Simulation summary

r2SCAN run on ordered ZnSe0.125Te0.875 [P3m1], neutral H_i defect, 48-atom simulation cell, with respect to the elemental phases finished: defect formation enthalpy ΔHf = 2.09 eV
PBE0 run on RbBrCl2 [R-3m], Te_Br defect, 1/12 substitution (remark: doubtful) finished: computed maximum bandgap in the neighbourhood of the Fermi energy = 1.922 eV
HSE06 run on CdHg6SeTe6 [Imm2] finished: ΔHf = -0.34 eV per atom
LDA run on BaSi2 [P4332], neutral Si interstitial, 24-atom cell finished: computed energy of the lowest unoccupied state relative to the highest occupied state = 0.024 eV
r²SCAN+D4 run on K3F2Br [Immm], Se substituting for Br, 1 in 5 finished: total spin magnetic moment of the cell = 1 μ_B, maximum spin magnetic moment on a single atom = 0.816 μ_B
HSE03 run on LaCu7O12 [Im-3], neutral O_i defect, periodic cell with 40 atoms finished: N(E) within ~0.4 eV of EF = 0.255 states/eV per atom
r2SCAN run on Nb(001) surface [Cccm], 4.8 Å thick film finished: N(E) within ~0.2 eV of EF = 1.345 states/eV per atom
PBEsol run on atokite (Pd3Sn), (311) face, 7.2 Å thick film finished: specific surface energy = 1.69 J m⁻²